DFT results

Crystal & Space group & System & Functional & Remark & Result \\
\hline
Mn$_2$Fe$_5$Co$_3$ intermetallic & P2/m, no. 10 & - & rev-vdW-DF2 & doubtful & density of states within about 0.2 eV of the Fermi level 1.438 states/eV per atom; spin polarisation near the Fermi level 9.10 %; largest spin moment on one atom 1.789 μB \\
SrNi$_3$B (strontium nickel boride) & Imma, no. 74 & - & r2SCAN & - & density of states within about 0.2 eV of the Fermi level 0.419 states/eV per atom; shear modulus (Hill average) 50.63 GPa; Young's modulus (Hill average) 131.1 GPa; Poisson's ratio (Hill average) 0.294; longitudinal speed of sound in a polycrystal 5.283 km/s; transverse speed of sound in a polycrystal 2.852 km/s \\
PtCo2CuRuAl5 & Cm & +3% uniaxial strain along [010] & EV93 & - & density of states within about 0.2 eV of the Fermi level 0.635 states/eV per atom \\
Nb$_2$SiC & P6$_3$/mmc, no. 194 & (0001) plane strained biaxially by +2%, remaining dimensions unchanged & r2SCAN & - & density of states within about 0.2 eV of the Fermi level 0.333 states/eV per atom; energy relative to the unstrained cell 14.76 meV/atom; mean in-plane stress, positive in tension 8.194 GPa \\